First-principles data

crystal	system	method	remark	result
Ti on Zn's site with added H near the interface of amorphous Al2O3 on amorphous InGaZn4O7	2.3 Å into the amorphous InGaZn4O7 from interface 1	HISS	one site in one model; includes a wider rearrangement of the stack; a lower state of another sort isn't counted; not checked against measurements	hydrogen binding energy (positive when bound, relative to the free atom) for EF at the bottom of the conduction band of amorphous InGaZn4O7 2.40 eV
a C dangling bond (backed by three Si) with added H near the interface of SiO2 on 4H-SiC(11-20)	0.9 Å into the 4H-SiC from interface 1	HSE06	one site in one model; a lower structure may be missing; this method missed its lab check	hydrogen binding energy (positive when bound, relative to the free atom) for a charge-conserving reaction at q = 0 4.47 eV; H binding energy Eb (vs. free atom, positive = bound, EF at the 4H-SiC VBM) 4.47 eV; H binding energy Eb (free-atom reference, positive if bound, EF at 4H-SiC midgap) 4.47 eV; Eb vs. free H atom (EF = Ec of 4H-SiC, > 0 if bound) 3.21 eV
oxygen-vacancy–hydrogen complex near the interface of an amorphous Al2O3 film on amorphous InGaZnO4	1.4 Å into the a-Al2O3 from interface 2	HISS	one site in one model; a nearby site is lower; a lower state of another sort isn't counted; a lower structure may be missing; not checked against measurements	hydrogen binding energy (positive when bound, relative to the free atom) for EF at the bottom of the conduction band of amorphous InGaZnO4 2.62 eV
Si2N2O layer on Si(001)	Si dangling bond (backed by three Si, a centre of the Pb family) with added H near the interface, 0.9 Å from interface 1 on the Si side	HISS	one site in one model; a lower structure may be missing; the same calculation in HSE06 missed its lab check	hydrogen binding energy (positive when bound, relative to the free atom) for a charge-conserving reaction at q = 0 3.31 eV; binding energy Eb with respect to a free H atom (EF at the Si VBM, Eb > 0 if bound) 3.12 eV; E_bind (isolated H atom reference, EF = EV + Eg/2 of Si, > 0 if bound) 3.31 eV; binding energy relative to an isolated H atom with the Fermi level at the Si conduction band minimum (positive = bound) 3.30 eV
oxygen-vacancy–hydrogen complex near the interface of an amorphous SiO2 film on amorphous InGaZnO4	0.8 Å into the a-InGaZnO4 from interface 1	HISS	one site in one model; the passivant doesn't stay bonded at the defect; not checked against measurements	hydrogen binding energy (positive when bound, relative to the free atom) for a charge-conserving reaction at q = +1 4.03 eV